α-Al2O3(0001) bearing 15.3 bridging OH per nm² (hydroxylated), reaction O-H* + SiMe(NMe2)3 → O-SiMe(NMe2)2* + HNMe2 (first ligand exchange), periodic cell with a 1.37 nm² cross section by r2SCAN+rVV10 (remark: charges from the smooth valence density) -> net charge on the reacting O atom from Bader analysis of the transition state -1.61 e, net charge on the reacting H atom from Bader analysis of the transition state 0.56 e, net charge on the reacting Si atom from Bader analysis of the transition state 3.00 e, net charge on the reacting N atom from Bader analysis of the transition state -1.39 e
a-Ta72N18O10, quenched from the melt by LDA on PBEsol geometries (remark: a learned potential made the glass) -> g(E_F) 0.56 states/(eV atom)
monolayer MoS2 with O substituting for S at 8.6 per nm², recoil ejection of MoO from the surface, kick along the outward surface normal applied to MoO as a unit, bridging ligands included, 3 Mo-S, 2 Mo-O and 2 O-Mo surface bonds, Mo 1.63 Å beneath the topmost atom, 1.40 nm² supercell, T = 0 K by r2SCAN meta-GGA (remark: not checked against measurements) -> energy to remove a neutral MoO fragment to infinity without any relaxation 14.42 eV
α-Ga2O3 (R-3c) with Hf/(Hf+Ga) = 6.25% (2.6×10²¹ cm⁻³), neutral dopants in a periodic supercell, undoped r2SCAN lattice parameters by r2SCAN meta-GGA (remark: not checked against measurements) -> Δ_SOC(E_F − E_C) for the undoped host with rigid bands at the same electron concentration n 0.000 eV